DFT results

Compound, Symmetry, Case, Theory, Work function [eV]
B1 Be1 Mg1 N1(01-12) surface, "P-3m1, #164", -, DFT (r2SCAN), 2.64
ErGa6, P4/nbm, (201) surface, DFT (r2SCAN), 4.25
Y2Os3In, R-3m, (0001) surface, DFT (r2SCAN), 3.25
Al1 Pd2(111) surface, "Fm-3m, #225", -, DFT-PBEsol, 4.76
Mo5IrB4, P4/m, (201) surface, DFT (r2SCAN), 4.79
wurtzite FeN(11-20) surface, -, no spin, DFT-PBEsol, 4.92
Al1 B8 O3 Sc6(01-16) surface, "P-3m1, #164", -, DFT (r2SCAN), 3.25
B2 LaMg(210) surface, -, -, DFT (r2SCAN), 3.06